melt-quenched amorphous InGaZnO4 (quench rate 3 K/ps), O atom (bonded to 1 Ga and 2 Zn at 1.83 to 1.93 Å), pristine structure from quench run 1 | LAK on r²SCAN geometries (remark: such values missed their lab check; a learned potential made the glass) | C_Q(¹⁷O) 3.08 MHz
polar orthorhombic (Pca21) ZrO2 with Y on 6.25% of the cation sites and compensating vacancies on 1.56% of the O sites, (111) layer under equibiaxial strain of -3%, one Zr30Y2O63 special quasi-random cell, domain-wall-free polarization reversal through the tetragonal phase | HSE06 on r²SCAN+rVV10 geometries (remark: not checked against measurements; the path passes a structure below both polar states) | ΔE_sw (switching barrier) 16.1 meV per formula unit
adsorbate-free Rh(111), C atom (bonded to 2 H and 2 C; one of 2 alike) of intact adsorbed Ru(EtCp)2, surface coverage 1.01 nm⁻² | r²SCAN on r²SCAN+rVV10 geometries (remark: partly dissociated, with a bond stretched by over 18%) | ground-state Bader charge of C 0.04 e | Bader atomic charge q(C) in the core-hole final state, hole charge counted -1.06 e | adsorbate Bader electron gain in the core-hole state (overstates charge transfer) 0.73 | difference between the highest and lowest initial-state C 1s shifts of like atoms 0.17 eV
diamond cubic Si [No. 227], substitutional chromium impurity (Cr_Si), charge -1, spin 3/2, about C3v symmetry, nucleus: Si with 4 Si at 2.36 Å, 3.84 Å from the atom with the most spin, mean of 6 alike | r²SCAN on HSE06 geometries | integrated spin magnetization in the atom's Voronoi volume -0.002 electrons
Tc–Pd pair (neutral atoms, isolated), lowest electronic state found, unrestricted calculation | scalar-relativistic r²SCAN (remark: spin-contaminated, so the true ground state's may differ) | excess of α over β electrons at an interatomic distance of 0.6 Å 3
marcasite-type RuP2 | RPBE//rev-vdW-DF2 (remark: not checked against measurements) | ΔG_f(200 °C) in the harmonic approximation, relative to solid Ru and black P -0.580 eV atom⁻¹ | ΔG_f(300 °C) in the harmonic approximation, relative to solid Ru and black P -0.574 eV atom⁻¹ | ΔG_f(400 °C) in the harmonic approximation, relative to solid Ru and black P -0.568 eV atom⁻¹
Cu/Pt(111) (single adatom, B step, triangular microfacet) | transition-state theory on PBEsol (remark: the same calculation in r2SCAN+rVV10 missed its lab check on barriers) | ledge-diffusion hop rate per path along the step bottom at 25 °C 6.9e+06 s⁻¹ | ledge-diffusion hop rate per path along the step bottom at 100 °C 8.7e+07 s⁻¹ | ledge-diffusion hop rate per path along the step bottom at 250 °C 1.6e+09 s⁻¹ | ledge-diffusion hop rate per path along the step bottom at 400 °C 7.7e+09 s⁻¹
Ga/Ta co-substituted Hf0.5Zr0.5O2 (monoclinic, P21/c) with cation fractions of 3.12% and 3.12%, respectively, fully relaxed Hf15Zr15GaTaO64 supercell, one special quasi-random structure | LDA (remark: not checked against measurements) | relative energy with respect to the ferroelectric Pca2_1 phase -44.0 meV per formula unit
amorphous HfO2 with 6.7 OH per nm², reaction O-H* + Hf(NMe2)4 → O-Hf(NMe2)3* + HNMe2 (Hf(NMe2)4 = tetrakis(dimethylamido)hafnium) at a full inhibitor layer of 3-hexyne (bound by hexyne + H* → C6H11*; 2.5 per nm²), 1.19 nm² cell | rev-vdW-DF2//r²SCAN+rVV10 (remark: not checked against measurements; a surface atom is drawn up, over an unknown barrier; one patch of a glass that a learned potential made) | energy change of reaction from isolated reactants to adsorbed products 0.07 eV | net reaction energy with reactants and products at infinite separation 0.45 eV
hexagonal GaN, vacancy–lithium complex (V_N–Li_Ga), net magnetization 1 μB (q = 0), 0 μB (q = -1), metastable geometry for q = -1 | DD-r²SCAN (remark: one charge is never the lowest (negative U)) | mass-weighted structural difference ΔQ = (Σ m_i ΔR_i²)^½ between charge states 0 and -1 3.74 amu^½ Å | peak atomic displacement for the 0/-1 charge-state pair 0.27 Å
4H-SiC, hydrogen–boron complex (H_i–B_Si), 4H polytype, charge -1, spin 1/2, on the hexagonal site of Si, about C3v symmetry, nucleus: C with 4 Si at 1.88 to 1.91 Å, 4.33 Å from the atom with the most spin, mean of 3 alike | HSE06 | smallest-magnitude principal value of the ¹³C hyperfine tensor 26.8 MHz | intermediate-magnitude principal value of the ¹³C hyperfine tensor 26.9 MHz | ¹³C hyperfine principal value A_zz (largest in magnitude) 31.0 MHz | core-polarization contribution to the ¹³C isotropic hyperfine coupling constant -0.88 MHz
an O dangling bond (backed by one Hf) near the interface of amorphous HfO2 on monolayer MoS2, 2.0 Å into the amorphous HfO2 from interface 1 | HSE06+D3(BJ) (remark: one site in one model; a metastable level; this method missed its lab check; includes rebonding) | mass-weighted atomic displacement on charge capture or emission, ΔQ (+1/0) 11.4 amu^½ Å
GaAl7N8 [No. 8], lanthanum dopant on a gallium site (La_Ga), ordered phase of the alloy | DD-RSH-CAM | nearest-neighbor La-N distance (charge state +2) 2.21 Å | distance of the La atom from the lattice site, charge +2 0.12 Å | nearest-neighbor La-N distance (charge state +1) 2.23 Å | distance of the La atom from the lattice site, charge +1 0.15 Å | nearest-neighbor La-N distance (charge state 0) 2.25 Å | distance of the La atom from the lattice site, charge 0 0.01 Å
bimolecular gas-phase exchange RhCl(CO)2 + AlH3 → RhH(CO)2 + AlH2Cl | CCSD(T)//ωB97X-D3(BJ) (remark: not checked against measurements; its basis overbinds saddles with such heavy atoms, so the barrier is probably too low) | H(TS) − ΣH(isolated starting reactants) at 298 K for step 2 of 2 on the singlet path -204.1 kJ/mol
beta-Ga2O3, oxygen vacancy (V_O), O site surrounded by 3 Ga atoms averaging 1.87 Å away, m_tot(q = +1) = 1 μB, m_tot(q = 0) = 0 μB, q = +1 not in its ground-state configuration | DD-r²SCAN (remark: one charge is never the lowest (negative U)) | mass-weighted structural difference ΔQ = (Σ m_i ΔR_i²)^½ between charge states +1 and 0 3.54 amu^½ Å | peak atomic displacement for the +1/0 charge-state pair 0.26 Å
the aqueous cleavage of the Hf-O bond of Hf(OH)3-OHf(OH)3 (a cluster model of HfO2) by OH⁻, 1 further explicit water, etchant at 1 mol/L, hydrolysis | B3LYP-D4/C-PCM (remark: this method missed its lab check; the metal has fewer neighbors than in many solids, so may react far more easily than its film; the metal may hold too few waters; with so few waters the separated reactants lie too high, so the etchant seems too reactive; ωB97M-V's barriers on metals are below measured ones; forms with a further bridge, which can be much lower, were left out) | increase in Gibbs energy at 25 °C across the pair of points setting the barrier in ωB97M-V 53.7 kJ/mol
attack of aqueous HF2⁻ on SiGe beneath its native oxide (modeled by the Si(OSiH3)(GeH3)2-GeH3 cluster) with rupture of the Si–Ge bond, extra explicit waters: 3, etchant: 1 M, mechanism: associative | LC-ωPBE-D3(BJ)/SMD//B3LYP-D4 (remark: this method missed its lab check; the change with temperature is unreliable; rough, as its top isn't a saddle; ωB97M-V's barriers for Ge and SiGe are far above those from measured etch rates) | log10(k_Eyring/s⁻¹) per bond at 80 °C with 1 mol/L etchant -1.4
H-containing amorphous SiBCN (8 at.% H, simulated as Si28B24N54C8H10), reaction B-N + NH3 → B-NH2 + H-N of one molecule with one B-N bond, at one representative 1.44 Å bond, attacked B coordinated to 2 N and 1 C, leaving N coordinated to 2 B and 1 Si at 98° and 129° to that bond | PBE0-D3(BJ) on r²SCAN+rVV10 geometries (remark: the same calculation in r2SCAN+rVV10 missed its lab check on reaction energies; the glass is a bond-switching model; this glass's gap and easiest reactions may be those of defects; the attacked bond doesn't fully break) | overall reaction energy from the free gas molecule and guest-free glass to the product (negative if downhill) -0.60 eV
amorphous Ta2O5 surface with an OH density of 4.7 nm⁻², bis(cyclopentadienyl)dimethylhafnium adsorbed, cell footprint 1.27 nm² | ωB97M-V//r²SCAN+rVV10 (remark: not checked against measurements; one patch of a glass that a learned potential made; the slab has a lower form) | molecular E_ads, negative for exothermic adsorption -1.47 eV
zinc blende GaAs, phosphorus dopant on an arsenic site (P_As), neutral charge state, defect density 1×10²⁰ cm⁻³ | HSE06 (partly with r²SCAN force constants) + T-matrix and Boltzmann transport (remark: the same calculation in r2SCAN missed its lab check) | lattice thermal conductivity reduction at 300 K 12 % | added lattice thermal resistivity Δ(1/κ_L) at 300 K 3.1 m K/kW
HfZrO4 [Pc], Zn on Hf's site, polar orthorhombic phase, Hf and Zr in alternate (001) planes, charge -2, atom: O with 1 Zn at 2.10 Å, 2 Zr at 2.13 to 2.22 Å and 1 Hf at 2.21 Å, 2.1 Å from the defect | r2SCAN | ground-state Bader charge of O -1.32 e | Bader charge difference Δq of O (defective minus pristine crystal) 0.02 e
O–Nb pair (neutral atoms, isolated), energies in the center-of-mass system, collision at zero impact parameter, lowest state found | scalar-relativistic r²SCAN (remark: not checked against measurements) | apsis of the collision at 1000 eV 0.4348 Å | apsis of the collision at 3000 eV 0.2836 Å
NbAs [No. 109], freestanding [110]-oriented nanowire, 0.43 nm in diameter,, 4 atoms per unit cell, composition Nb2As2, T = 300 K, transport along the wire axis | RPBE on rescaled r²SCAN geometries (remark: not checked against measurements) | ballistic conductance G with a rigid -0.2 eV shift of the Fermi level 1.48 G₀ | ballistic conductance G with a rigid -0.1 eV shift of the Fermi level 1.50 G₀ | ballistic conductance G with a rigid +0.1 eV shift of the Fermi level 2.12 G₀ | ballistic conductance G with a rigid +0.2 eV shift of the Fermi level 2.05 G₀
Nb(110) with 0.8×10¹⁴ cm⁻² F adsorbed on the terrace, etch step *NbF2 + *F → NbF3(g) (the Nb is an adatom, and takes F from the terrace), simulation cell with a 1.23 nm² cross-section parallel to the surface | r²SCAN+rVV10 (remark: not checked against measurements; the open-shell product is less sure) | overall barrier including desorption (largest rise from any state to a later one) 4.57 eV